W (Im-3m), interstitial O, 108-site supercell; r2SCAN; max. elastic dipole eigenvalue P_max 18.8 eV